| Crystal | Space group | Case | Method | Remark | Result |
|---|---|---|---|---|---|
| tetragonal SnGa$_{2}$Te | I$\bar{4}$2d, no. 122 | (101) face, terminated by a half layer of Ga, with Te beneath, from the bulk band edges | r2SCAN+rVV10 | - | electron affinity 4.20 eV |
| tetragonal AgBaTeF | P4/nmm, no. 129 | F-site vacancy | r2SCAN+rVV10 with HSE06 band edges | - | transition level above valence band (+1/0) 1.49 eV; transition level below conduction band (+1/0) 1.03 eV |
| Cu2RuO5 | C2/m | (10-1) surface, ending in O over O | r²SCAN | - | work function 5.99 eV |
| sapphire (alumina) | - | interstitial H atom complexed with an Y substitutional on Al | r²SCAN | - | metastable transition level above valence band (0/-1) 3.41 eV |
| rhombohedral perovskite lanthanum aluminate | - | Al-site vacancy complexed with a Ca substitutional on La | HSE | the host may rearrange around Ca_La–v_Al(0) | net spin moment (charge 0) 0 μB |
| orthorhombic GaAg$_{3}$La$_{2}$ | Pmm2, no. 25 | (010) face, terminated by a half layer of LaAg$_{2}$, with LaAgGa beneath | r²SCAN | - | tensile surface stress averaged over directions 0.6 N/m |
| monoclinic In$_{2}$Cu$_{2}$Te$_{3}$S | C2, no. 5 | Cu-site vacancy, in the growth that favours it most | r2SCAN+rVV10 with HSE06 band edges | - | formation energy with Fermi level at valence band top (charge 0) 0.49 eV; formation energy with Fermi level at valence band top (charge -1) 0.53 eV |
| Y3ONS2 | C2/m | Y vacancy, site 4i at 0.2 0 0.67 | DD-RSH-CAM | - | transition level above valence band (-2/-3) 2.42 eV; transition level below conduction band (-2/-3) 1.39 eV |
| triclinic TiHf$_{3}$O$_{8}$ | P$\bar{1}$, no. 2 | - | r²SCAN | - | volume 11.1 Å³ per atom |
| hexagonal FeNbB | P$\bar{6}$2m, no. 189 | (0001) face, Nb$_{3}$B-terminated, with Fe$_{3}$B$_{2}$ beneath | r²SCAN | - | work function 4.00 eV |
| orthorhombic SnAg$_{2}$Se$_{2}$S | Cmc2$_{1}$, no. 36 | neutral Sn-site vacancy, Sn-rich | r2SCAN+rVV10 | - | change of net moment 0.0 μB |
| vacancy-ordered double perovskite rubidium hexabromopalladate | - | (110) face, terminated by 2 Br, with Rb$_{2}$PdBr$_{2}$ beneath | r2SCAN+rVV10 | - | filled surface states above valence top 0.12 eV; tensile surface stress averaged over directions 0.0 N/m |